First-principles data

1. MoTi₂CuO₆ in P1̄: r2SCAN+U net moment 0.00 μB/atom
2. (100)-oriented Ni₄NbTi₅ surface in P4/m, treated as non-magnetic: r2SCAN surface energy 2.28 J/m2
3. CsCoBr3 in P63/mmc: r2SCAN+rVV10 (remark: the magnetic order is undecided) net moment 0.60 μB/atom
4. Cr₇Ge in P4/nmm: r2SCAN largest atomic moment 2.74 μB, magnetisation 0.23 T, size of the spin polarisation at Fermi level 85 %
5. MoZn₂SiN₄ in Pc: r2SCAN energy above competing phases 50 meV/atom
6. Mn₃La₅N₈ in P4/mmm: r2SCAN net moment 0.00 μB/atom
7. Sc₂Mn₂S₅ in P2/m: r2SCAN largest atomic moment 4.33 μB, magnetisation 0.00 T, lead of parallel spins over the best other order -50 meV per magnetic atom
8. ZnAl2B2ON4 in P21: r2SCAN density 3.62 g/cm³, energy above competing phases 54 meV/atom, cohesive energy 5.80 eV/atom
9. PtNi₇Co₄H in P4/mmm, double counting: fixed, bands: r2scan, kelvin: 600: r2SCAN+DMFT at 600 K with a fixed double counting, paramagnetic paramagnet's gap by DMFT 0.0 eV, paramagnet's largest lasting local moment along one axis by DMFT 0.91 μB, largest instantaneous local moment along one axis by DMFT 1.63 μB
10. ZrVGe2 in Immm: r2SCAN net moment 0.00 μB/atom
11. NbHfS in P4/nmm: MS2 volume 17.8 Å³/atom
12. ZrNiSe₅ in P2₁/m: r2SCAN+rVV10 energy of formation -0.83 eV/atom
13. MoCaO₃ in P1̄: r2SCAN+rVV10 calculated band gap 0.36 eV
14. MnTl₂F₆ in F4̄3m: r2SCAN largest atomic moment 3.92 μB, magnetisation 0.00 T, lead of parallel spins over the best other order -90.1 meV per magnetic atom
15. Cu2WO6 in P21: r2SCAN calculated least direct gap 0.29 eV
16. MoHf₂C₃ in P3̄m1: r2SCAN volume 11.7 Å³/atom
17. Be₂CON₂ in R3̄m: r2SCAN+rVV10 density 2.58 g/cm³, energy above competing phases 47 meV/atom, cohesive energy 6.05 eV/atom
18. Sn₃O₄ in P2₁/c: r2SCAN+rVV10 net moment 0.00 μB/atom
19. chalcopyrite ZnGeAs₂ in I4̄2d: r2SCAN+rVV10 shear modulus 44 GPa, Young's modulus 110 GPa
20. CoF₂ in P4₂/mnm: r2SCAN+U net moment 0.00 μB/atom
21. CoWO₇Se in Pmmn: r2SCAN+U+rVV10 net moment 0.00 μB/atom
22. La₃BaAs₃S in P4/mmm: r2SCAN energy of formation -1.94 eV/atom
23. MoGaSbSe₅ in P1: r2SCAN+rVV10 energy of formation -0.55 eV/atom
24. ZrMgAs₂Se₆ in P1: r2SCAN+rVV10 volume 25.6 Å³/atom